{"compound": "initially bare m-ZrO₂(1̄11) after adsorption of 3.0 HF/nm²", "system": "1.33 nm² surface cell", "method": "rev-vdW-DF2//r2SCAN+rVV10", "remark": "a rebuilt layer, which a real surface needn't reach", "shift of the vacuum level from the unmodified surface (against the potential deep in the slab) [eV]": -0.23}
{"compound": "reaction Ti(HCl)CpNCl* → TiCpNCl* + HCl* on N/Ti-terminated TiN(100)", "method": "optB88-vdW//rev-vdW-DF2", "remark": "the same calculation in rev-vdW-DF2 missed its lab check; no saddle was found on the path; a reactant or product has no intact minimum", "energy of the proposed path's top above the adsorbed reactant [eV]": 0.21}